DFT results

formula	case	method	remark	out-of-plane IR intensity per cell [km/mol]
hydroxylated m-ZrO2(-111) with 4.5 bridging OH/nm²	band of the antisymmetric C-H stretch of CH3 bonded to Si (6 modes per cell) at the reacting site after the step O-H* + SiMe3(NMe2) → O-SiMe3* + HNMe2, 1.3 nm² cell	GGA-PBEsol	not checked against measurements; the product may have lower forms	9.4